CHCHCHCHCH adsorbed on Co(0001) by rev-vdW-DF2 (remark: this method missed its lab check) → formation energy ΔEf with respect to gaseous CH₄ and H₂ 4.51 eV